First-principles data

Calculations on AuBiSe₄ in #10 with SevenNet-l3i5 (machine-learned potential) yield a formation energy per atom of -0.17 eV atom⁻¹.